Simulation summary

Q: What does DFT-PBEsol give for a neutral Y-on-Fe antisite (site 1 of 2) in YFe<sub>6</sub>Ga<sub>6</sub> (Immm) (pure-element reservoirs, 26-atom supercell)?
A: The formation enthalpy is 2.51 eV.

Q: What does DFT-PBEsol give for an As dopant on a N site (site 5 of 6) in BaN<sub>6</sub> (P2<sub>1</sub>/m) (on 1 of 48 sublattice sites) (remark: doubtful: two programs disagree under PBEsol)?
A: The substitution energy E<sub>sub</sub> is 3.36 eV.

Q: What does r2SCAN+rVV10 give for a (1 1 0) slab of ScSbSe (P4/nmm) (8.0 Å thick layer)?
A: The workfunction is 3.94 eV.

Task: estimate the DFT-HSE06 result for an Os dopant on a Ru site in Ba<sub>2</sub>MgRuO<sub>6</sub> (Fm-3m) (on 1 of 4 sublattice sites) (remark: not the ground state).
Answer: density of states N(E) averaged over approximately E<sub>F</sub> ± 0.4 eV 0.167 states/eV per atom, spin polarisation near the Fermi level 95.80 %, net spin magnetic moment per cell 8 μ_B and highest spin magnetic moment among all atomic sites 1.627 μ_B

Q: What does r2SCAN+D3(BJ) give for AlIn<sub>2</sub>GaSe<sub>2</sub>S<sub>2</sub> (Cm)?
A: The cell volume per atom is 24.1 Å³ per atom.

Task: estimate the WC result for the (010) surface of Zn3STe2 (Imm2) (12.4 Å film) (remark: doubtful: it includes the strain energy of another functional's geometry).
Answer: surface energy σ 0.37 J m⁻²

Task: estimate the DFT-PBEsol result for Ti<sub>2</sub>Ni<sub>9</sub>Zn (P4/mmm).
Answer: spin polarisation near the Fermi level -16.57 % and highest spin magnetic moment among all atomic sites 0.304 μ_B

Q: What does DFT-r2SCAN give for AgLi<sub>2</sub>AsTe<sub>4</sub> (I-42m)?
A: The ΔE<sub>f</sub> is -0.39 eV atom⁻¹.